DFT results

formula  symmetry  system  theory  result
ordered ScTe₀.₅Se₁.₅  P4̄m2, No. 115  -  vdW-DF-cx  density of electronic states g(E) within roughly 0.2 eV on either side of the Fermi level 0.227 states/eV per atom
HfZrS3Te  P3m1  -0.75% biaxial strain in the (0001) plane  rVV10  density of electronic states g(E) within roughly 0.2 eV on either side of the Fermi level 0.255 states/eV per atom; E(ε) − E(0) 1.098 meV per atom; average in-plane normal stress (+ tensile, − compressive) -0.887 GPa
L10 AuCu  P4/mmm  +2% uniaxial strain along [100], other dimensions held  r²SCAN  density of electronic states g(E) within roughly 0.2 eV on either side of the Fermi level 0.276 states/eV per atom; mean Fermi velocity ⟨v_F⟩ 10.17 10⁵ m/s; tension-positive uniaxial stress 3.002 GPa
Pt₅W  P6̄2m, No. 189  under uniaxial strain of +3% in the [11̄00] direction, other dimensions fixed  r²SCAN  density of electronic states g(E) within roughly 0.2 eV on either side of the Fermi level 1.050 states/eV per atom; E(ε) − E(0) 16.29 meV per atom; tension-positive uniaxial stress 10.72 GPa